La6In2O (lanthanum indium oxide) (No. 225); r2SCAN+SOC; density of states N(E) averaged over approximately EF ± 0.4 eV 1.004 states/eV per atom
Mg-La-Ru compound MgLaRu (No. 157); DFT (r2SCAN); density of states N(E) averaged over approximately EF ± 0.4 eV 0.558 states/eV per atom
Al2InNAs2 (No. 8), substitutional O impurity at the N site (O_N), sublattice concentration 1/6; DFT (r2SCAN); density of states N(E) averaged over approximately EF ± 0.4 eV 0.103 states/eV per atom
IrCuO3 (iridium copper oxide) (No. 12); DFT (PBEsol); density of states N(E) averaged over approximately EF ± 0.4 eV 0.634 states/eV per atom
Ba4AgGe (barium silver germanide) (No. 15), neutral Ge-on-Ag antisite defect (Ge_Ag), 24-atom simulation cell; hybrid DFT (HSE06) (remark: doubtful: the average over energy may be far from the value at the Fermi level itself, and can even change the other way); density of states N(E) averaged over approximately EF ± 0.4 eV 0.646 states/eV per atom
BaCu2Sb2 (barium copper antimonide) (No. 129); DFT (PBEsol); density of states N(E) averaged over approximately EF ± 0.4 eV 0.310 states/eV per atom
Ca-Ru-Ga compound Ca3Ru4Ga4 (No. 217); DFT (PBEsol); density of states N(E) averaged over approximately EF ± 0.4 eV 0.590 states/eV per atom
Sc-Ru-Ag compound Sc4RuAg3 (No. 123), neutral missing Ag atom (v_Ag) (next to 5 Ag, 1 Ru and 8 Sc), 32-atom simulation cell; DFT (PBEsol); density of states N(E) averaged over approximately EF ± 0.4 eV 0.846 states/eV per atom
Mg-Gd compound Mg3Gd (No. 225), substitutional Y impurity at the Gd site (Y_Gd), sublattice concentration 1/8; MS0 (remark: not the ground state; doubtful); density of states N(E) averaged over approximately EF ± 0.4 eV 0.438 states/eV per atom; spin polarization around the Fermi energy 4.02 %; M_tot per cell 37.18 μ_B; maximum site-projected spin moment 7.219 μ_B
1T-zirconium(IV) telluride (No. 164), substitutional Pb impurity at the Zr site (Pb_Zr), sublattice concentration 1/9; r2SCAN+D3(BJ); density of states N(E) averaged over approximately EF ± 0.4 eV 0.330 states/eV per atom
Nb-Fe-Sn compound Nb6FeSn2 (No. 157), neutral missing Nb atom (v_Nb) (13-fold site), 27-atom simulation cell; DFT (PBEsol); density of states N(E) averaged over approximately EF ± 0.4 eV 0.825 states/eV per atom
Bi3Se4 (R-3m); vdW-DF2; density of states N(E) averaged over approximately EF ± 0.4 eV 0.390 states/eV per atom
IrRu8 (C2/m); WC; density of states N(E) averaged over approximately EF ± 0.4 eV 1.029 states/eV per atom
ZrTi3N4 (zirconium titanium nitride) (No. 139), substitutional C impurity at the N site (C_N) (next to 4 Ti and 2 Zr), sublattice concentration 1/16; DFT-LDA; density of states N(E) averaged over approximately EF ± 0.4 eV 0.411 states/eV per atom
WTa5CN5 (No. 6); MGGAC; density of states N(E) averaged over approximately EF ± 0.4 eV 0.135 states/eV per atom
Mg-Sc-Pt compound Mg8ScPt6 (No. 148), neutral C interstitial (C_i), 30-atom simulation cell; hybrid DFT (HSE06); density of states N(E) averaged over approximately EF ± 0.4 eV 0.316 states/eV per atom
Sr5Pt2Sn (Fmmm), Zn substituting for Pt, 1 in 8; BEEF-vdW; density of states N(E) averaged over approximately EF ± 0.4 eV 0.600 states/eV per atom
Mg-Y-Sc compound Mg14YSc (No. 123), neutral Y-on-Sc antisite defect (Y_Sc), 64-atom simulation cell; DFT (r2SCAN); density of states N(E) averaged over approximately EF ± 0.4 eV 0.470 states/eV per atom
Sc-Zr-Ga compound Sc2ZrGa2 (No. 127), substitutional Si impurity at the Ga site (Si_Ga), sublattice concentration 1/12; DFT (r2SCAN); density of states N(E) averaged over approximately EF ± 0.4 eV 1.040 states/eV per atom
LaPt4Si (Cmmm); DFT (r2SCAN); density of states N(E) averaged over approximately EF ± 0.4 eV 0.385 states/eV per atom
Ta-Mo compound Ta7Mo (No. 10); HSEsol; density of states N(E) averaged over approximately EF ± 0.4 eV 0.914 states/eV per atom
Rb3As2 (rubidium arsenide) (No. 15), substitutional Ca impurity at the Rb site (Ca_Rb) (10-fold site), sublattice concentration 1/18; HSEsol; density of states N(E) averaged over approximately EF ± 0.4 eV 0.609 states/eV per atom
Sr2CaIr (Pnma); OFR2; density of states N(E) averaged over approximately EF ± 0.4 eV 0.561 states/eV per atom
MoBr2Cl2 (No. 12); TASK; density of states N(E) averaged over approximately EF ± 0.4 eV 0.315 states/eV per atom; spin polarization around the Fermi energy 98.51 %; maximum site-projected spin moment 0.937 μ_B